Calculated properties

InGaSe2 (R3m) by r2SCAN+rVV10 → elastic shear modulus 18 GPa, modulus of elasticity 45 GPa
CaAu3HgBi (R3m) by r²SCAN → elastic shear modulus 21 GPa, modulus of elasticity 57 GPa
PbHfS3 (Pnma) by r2SCAN+rVV10 → elastic shear modulus 40 GPa, modulus of elasticity 104 GPa
Sc5Si2S3 (Cmmm) by r²SCAN → elastic shear modulus 67 GPa, modulus of elasticity 166 GPa
Na2PdSn (F-43m) by r2SCAN+rVV10 → elastic shear modulus 18 GPa, modulus of elasticity 48 GPa
Magnéli phase Ti6O11 by r2SCAN+U → elastic shear modulus 90 GPa, modulus of elasticity 234 GPa
WTe7O24 (P-1) by r²SCAN → elastic shear modulus 114 GPa, modulus of elasticity 255 GPa
Be2Al2CSeS2 (P-4m2) by r²SCAN → elastic shear modulus 70 GPa, modulus of elasticity 172 GPa